Calculated properties

- gaseous GaMeEt, name: ethyl(methyl)gallium: G0W0@ωB97X-D3(BJ)//ωB97X-D3(BJ) (remark: not checked against measurements) binding energy of occupied level 1 (counted from the highest, with levels of like energy grouped) 7.0 eV, binding energy of occupied level 2 (counted from the highest, with levels of like energy grouped) 9.2 eV, binding energy of occupied level 3 (counted from the highest, with levels of like energy grouped) 9.8 eV, binding energy of occupied level 4 (counted from the highest, with levels of like energy grouped) 12.5 eV, binding energy of occupied level 5 (counted from the highest, with levels of like energy grouped) 12.7 eV, binding energy of occupied level 6 (counted from the highest, with levels of like energy grouped) 13.0 eV
- carbon [Fd-3m], Ag_{C} center, charge 0, spin 3/2, about Td symmetry: HSE06 net spin on all the Ag atoms 0.53 electrons, net spin on all the C atoms 2.47 electrons
- oxygen interstitial close to the amorphous Al2O3/amorphous InGaZnO4 interface, 0.5 Å into the amorphous InGaZnO4 from interface 2, bonded to 1 O + 1 Zn at charge +2, bonded to 1 Al + 2 In + 1 Zn at charge -2: HSE06 (remark: one site in one model) net spin moment (charge state +1) 1 μB, length of the O atom's shortest bond, to O (charge state +1) 1.298 Å, intrinsic atomic orbital (IAO) charge of the O atom (charge state +1) -0.29 e, largest Hirshfeld spin of one atom, on O (charge state +1) 0.47 μB
- P42/nmc tetragonal HfO2 containing 3.12% strontium and 3.12% molybdenum on the metal sites, stress-free, one quasi-random Hf30SrMoO64 cell: r2SCAN+rVV10 (remark: not checked against measurements; the tetragonal cell is distorted, and is tetragonal only on average; the cell is held, and may deform if free) mean optical permittivity 4.78
- gas-phase dissociative electron attachment e⁻ + SiCpCl3 → SiCl3 + Cp⁻: CCSD(T)//ωB97X-D3(BJ) (remark: not checked against measurements) thermochemical threshold energy at 0 K 1.48 eV
- C diffusion along the coincidence interface of Mo(110) with Ta-terminated WC-type TaN(0001), matched at 15:14 surface cells, rotated by 0.4°, TaN strained by 1.4% and -0.7%: RPBE (remark: the same calculation in r2SCAN missed its lab check; an idealized interface) energy of the substitutional C above the most stable state of C there 2.88 eV, energy of the interstitial C above the most stable state of C there 0.00 eV
- Ti2N [P42/mnm], Sc on Ti's site, rich limits set by the pure elements or spontaneous vacancies, ignoring other compounds: RPBE on r2SCAN geometries (remark: not checked against measurements) solution energy (Ti-rich, Sc from bulk Sc) 0.45 eV, solution energy (N-rich, Sc from bulk Sc) -1.32 eV
- 4H-SiC [P63mc], C on Si's site next to C on Si's site, 4H polytype, charge +1, C1 symmetry, local vibrational mode: the 2nd highest of 5: PBEsol at r2SCAN's lattice (remark: may lie within the host's longitudinal optical band) harmonic wavenumber 992 cm-1
- nickel [Fm-3m], freestanding 1.73 nm thick membrane with (100) surface orientation, made, 10 atomic layers: r2SCAN on rescaled PBEsol geometries (remark: a lower magnetic state may have been missed) largest atomic magnetic moment 0.81 μB, lowest atomic magnetic moment (negative if opposed to the largest) 0.74 μB, net sum of the atomic magnetic moments (per 10-atom cell) 7.58 μB
- rutile germanium dioxide, V_{Ge}–Si_{Ge} pair, charge -3, spin 1/2, about C1 symmetry, nucleus: Ge with 6 O at 1.74 to 1.95 Å, 1.93 Å from the atom with the most spin: PBEsol on HSE06 geometries quadrupole coupling eQVzz/h of ⁷³Ge 35.4 MHz, net spin on the atom (in its Voronoi cell) -0.005 electrons
- cubic gallium phosphide, V_{P} center, net spin 1 μB at charge +2 and 0 μB at charge +1: DD-r2SCAN (remark: one charge is never the lowest (negative U); from an extrapolated curve; such values missed their lab check) relaxation energy (charge +2, from the geometry of charge +1) 0.67 eV, Huang Rhys factor (charge +2, from the geometry of charge +1) 64
- initially bare amorphous HfO2, then modified (added HCl: 7.5 per nm²), recoil ejection of H2O from the surface, kick along the outward normal to the group H2O as a whole, which has no covalent bonds to the surface and whose O lies 0.14 Å below the highest atom, 1.19 nm² cell at 0 K, one trajectory after a recoil of 0.671 eV: r2SCAN molecular dynamics (remark: may be off, as the trajectory didn't conserve energy well; a learned potential made the glass) gain in potential energy (at 20.8 fs) 0.16 eV, gain in potential energy (at 43.3 fs) 0.32 eV, gain in potential energy (at 71.8 fs) 0.45 eV, gain in potential energy (at 104.8 fs) 0.50 eV